Calculated properties

Task: estimate the PET-MAD-S 1.6 (machine-learned potential) result for Si4GeSn3 (P2) (-1.2% uniaxial strain along [001]).
Answer: energy relative to the unstrained cell 0.759 meV/atom and uniaxial stress, positive in tension -0.784 GPa

Task: estimate the r2SCAN meta-GGA result for LiTaIrAl (F-43m, No. 216).
Answer: volume 14.4 Å³/atom

Task: estimate the DFT (PBEsol) result for Cd4SSe3 (P-4m2, No. 115).
Answer: elastic constant C33 65.89 GPa, elastic constant C44 22.89 GPa, Poisson's ratio (Hill average) 0.368, longitudinal speed of sound in a polycrystal 3.723 km/s, transverse speed of sound in a polycrystal 1.701 km/s and elastic Debye temperature 189.4 K

Q: What does HSE06 hybrid DFT give for InAlSb2 (R3m, No. 160) (+1.6% uniaxial strain along [11-20])?
A: The mean transverse strain is -0.403 %.